Formula & Symmetry & Case & Functional & Remark & Result \\
\hline
bare W(110) & - & reaction Hf(NEtMe)4 → C12H31HfN4* + H* (by C-H scission; Hf(NEtMe)4 = tetrakis(ethylmethylamido)hafnium) at a full inhibitor layer of bis(dimethylamino)dimethylsilane (bound by SiMe2(NMe2)2 → SiC4H12N* + C2H6N*; 1.3 per nm²), 1.48 nm² cell, gas at 10 Pa & transition-state theory on rev-vdW-DF2//r2SCAN+rVV10 & not checked against measurements; an unconfirmed saddle; with estimated vibrations & activation energy for reaction out of the adsorbed state from the Arrhenius equation at 250 °C 1.52 eV; log10 k$_{fwd}$ (k$_{fwd}$ in s⁻¹, adsorbed reactant) at 250 °C -5.3; base-10 logarithm of the reactive sticking coefficient, 250 °C -19.8 \\
amorphous InGaZnO4 with 6.9 OH per nm² & - & reaction O-H* + O-WF5* → (O)2WF4* + HF (later ligand exchange; following O-H* + WF6 → O-WF5* + HF; the grafted W is bonded to one O and one OH of the surface), 1.16 nm² cell & rev-vdW-DF2//r2SCAN+rVV10 & not checked against measurements; one patch of a glass that a learned potential made & reaction energy ΔE$_{r}$ to the isolated products 0.24 eV; E$_{rxn}$, adsorbed final state, no desorption 0.00 eV; energy cost of desorbing the gaseous product from the surface 0.25 eV \\
gas-phase electron-impact dissociative ionization SeO$_{2}$(OH) + e⁻ → O⁺ + SeO(OH) + 2e⁻ & - & - & CCSD(T)//ωB97X-D3(BJ) & not checked against measurements & thermochemical threshold E$_{th}$(0 K) 16.07 eV \\
Si-Br bond breaking in SiH$_{3}$-Br (etch species: HF$_{2}$⁻, solvent: water) & - & 3 further explicit waters, etchant at 1 mol/L, associative path & ωB97M-V/SMD//B3LYP-D4 & this method missed its lab check & G$_{rel}$ of the reactant complex (RC) at 25 °C, with the infinitely separated reactants set to zero 28.6 kJ/mol; Gibbs free energy of the intermediate (adduct) relative to the separated reactants at 25 °C -27.9 kJ/mol; free energy of the product complex with respect to the isolated reactants at 25 °C -49.7 kJ/mol \\
TiO$_{2}$ in its rutile form & - & (110) film at -0.5% biaxial strain, space group Imma, the ideal rutile cell's axes a ≤ b & PBEsol & not checked against measurements; its symmetry isn't settled & lattice parameter a 4.588 Å; b 4.588 Å; lattice parameter c 2.924 Å; V per formula unit 30.78 Å^3; max(abs(α − 90°), abs(β − 90°), abs(γ − 90°)) 0.5 degrees \\
a-SiO$_{2}$ (4.1 OH/nm²) & - & reaction Ru(dmbd)(CO)3 → Ru(dmbd)(CO)2* + CO (Ru(dmbd)(CO)3 = tricarbonyl(2,3-dimethylbutadiene)ruthenium) at a full inhibitor layer of (dimethylamino)trimethylsilane (bound by SiMe3(NMe2) + H* → SiC3H9* + C2H7N; 2.8 per nm²), less one molecule per cell,, 1.45 nm² cell, gas at 10 Pa & transition-state theory on ωB97M-V//r2SCAN+rVV10 & not checked against measurements; from a constrained structure, not a true saddle; one patch of a glass that a learned potential made; the constraint may raise the top; the slab has a lower form; the true top may be higher; with estimated vibrations & log10 k$_{fwd}$ (k$_{fwd}$ in s⁻¹, adsorbed reactant) at 250 °C -14.8 \\
gaseous NiOF & - & name: fluorooxonickel & PBE0-D3(BJ)//ωB97X-D3(BJ) & not checked against measurements; the double hybrid and the other functionals disagree; a ground state's spin is unsure & adiabatic ionization potential 11.50 eV \\
amorphous In-Ga-Zn oxide (In:Ga:Zn = 1:1:4) & - & O atom (bonded to 1 Ga and 2 Zn; to 1 In, 1 Ga and 2 Zn without the defect; 3.85 Å from the defect) at an O vacancy holding two H (charge +2; as one H on metal and a hydroxyl; the missing O was bonded to 4 Zn; nearest metals Zn at 2.0 Å, Zn at 2.3 Å, Zn at 2.3 Å, Zn at 2.3 Å and Zn at 3.5 Å) & r2SCAN & such values missed their lab check; a learned potential made the glass & oxygen-17 quadrupolar coupling C_Q 2.19 MHz; quadrupolar asymmetry parameter η$_{Q}$ 0.43 \\
pristine Ru(0001) & - & reaction [C5H7N2]* + Ru(tmm)(CO)3 → [C5H7N2]Ru(tmm)(CO)2* + CO (Ru(tmm)(CO)3 = tricarbonyl(trimethylenemethane)ruthenium) at a full inhibitor layer of 1,3-dimethylimidazol-2-ylidene (bound by IMe → C5H7N2* + ½ H2; 3.8 per nm²), 1.57 nm² cell & rev-vdW-DF2//r2SCAN+rVV10 & not checked against measurements; from a constrained structure, not a true saddle & E$_{TS}$ relative to the separated reactants 4.13 eV; ΔE‡ (from the adsorbed state) 4.58 eV \\
otherwise H-covered Si(001)-2×1, strained by +1.5% in its plane & - & reaction Cl* + H* → HCl(g) (recombinative desorption) with one atom from each of two neighbouring top atoms that aren't dimerised (SiH-Cl and SiH-H), 2.44 nm² cell & transition-state theory on ωB97M-V//r2SCAN+rVV10 with a CCSD(T) cluster correction & r2SCAN+rVV10 missed its lab check on barriers; a lower path may exist & lg(k/s⁻¹) at 400 °C -4.7; lg(k/s⁻¹) at 600 °C -0.6; lg(k/s⁻¹) at 800 °C 1.9; lg(k/s⁻¹) at 1000 °C 3.7 \\
aqueous conversion of [Zr(NO2)(OH)3(H2O)2] (octahedral, singlet, ligand bound by 1 O) to [Zr(NO2)(OH)3(H2O)] (octahedral, singlet, ligand bound by 2 O) & - & balanced by liquid water; ligand, in any protonation state: nitrite & ωB97M-V/SMD//B3LYP-D4 with 12 explicit outer waters and a learned potential's vibrations & not checked against measurements; unsure by about 10 kJ/mol & standard Gibbs free energy change at 25 °C 25.0 kJ/mol \\
CaMgSi$_{2}$O$_{6}$ with an amorphous structure & - & reaction Mg-O + H2O → Mg-OH + H-O of one molecule with one Mg-O bond, at one 1.91 Å bond picked as typical, with the attacked Mg bonded to 4 O, and the leaving O to 1 Si, 1 Mg and 1 Ca at angles of 98° and 142° to the bond & r2SCAN+rVV10 & barely checked against measurements; a learned potential made the glass; other bonds change too; probably about 0.2 eV too low, to judge by coupled cluster on molecules; the search is unsure in glasses with a metal; includes the molecule's move from another atom, where it may react more easily; the attacked bond doesn't fully break & activation energy E$_{a}$ from the lowest-energy pre-reaction state at the bond 1.11 eV \\
zinc-blende Si$_{0.5}$Ge$_{0.5}$ & - & silicon-site vacancy, an ordered alloy, charge +1, spin 1/2, about C3v symmetry, nucleus: Ge with 3 Si at 2.41 Å, with the most spin & DD-PBE0 on HSE06 geometries & sensitive to the k-mesh & Voronoi spin population of the atom 0.365 electrons \\
2H-WSe2 & P63/mmc & Sb on Se's site & DD-RSH-CAM & this method missed its lab check & most positive thermodynamically stable charge state 0.00 e; minimum stable charge q$_{min}$ -1 e \\
isolated neutral C–Br atom pair & - & lowest electronic state found & scalar-relativistic r2SCAN & - & HOMO eigenvalue at an interatomic distance of 0.9 Å -3.19 eV; HOMO eigenvalue at an interatomic distance of 1 Å -3.21 eV; HOMO eigenvalue at an interatomic distance of 1.1 Å -3.34 eV; HOMO eigenvalue at an interatomic distance of 1.2 Å -3.54 eV; HOMO eigenvalue at an interatomic distance of 1.3 Å -3.78 eV; HOMO eigenvalue at an interatomic distance of 1.4 Å -4.06 eV \\
Ag6/Al(111) & - & unreacted with the surface & RPBE & the same calculation in r2SCAN+rVV10 missed its lab check; a larger cell may hold a lower, longer shape & energy of the heaped or upright form less the flat-lying form 0.31 eV \\